Compound; Symmetry; Method; Shear modulus μ [GPa]; E-modulus [GPa]
beta-Mn2V2O7; C2/m; r2SCAN+U; 34; 92